Compound	Space group	Functional	Energy of formation [eV per atom]
K2PtP2	Cmcm	r2SCAN+rVV10	-0.6